{"formula": "an In dangling bond (backed by two P and one O) with added F near the interface of Al2O3 on In-terminated InP(001)", "case": "0.4 Å into the InP from interface 1, the upper cation-terminated (001) face of InP against Al2O3", "xc": "hybrid DFT (HSE06)", "remark": "one site in one model; the site was built around H, so may be tight; a lower structure may be missing; the passivant also bonds to other atoms; not checked against measurements", "Eb (positive = bound) vs. F_i at 9.1 Å depth in InP, EF = E_CBM of InP [eV]": 1.46}